Formula, Case, Method, Eel(quintet) − Eel(triplet) [eV]
gaseous RhCl(OH)⁺, "triplet, cation of: chloro(hydroxo)rhodium", PBE0-D3(BJ)//ωB97X-D3(BJ), 0.05
gaseous IrCl(NH2)⁺, "triplet, cation of: amidochloroiridium", r²SCAN-D4//ωB97X-D3(BJ), 0.53
gaseous RhCl(NH2)⁺, "triplet, cation of: amidochlororhodium", B2GP-PLYP-D3(BJ)//ωB97X-D3(BJ), 0.39
gaseous CrCp2, name: bis(cyclopentadienyl)chromium, ωB97M-V//ωB97X-D3(BJ), 0.19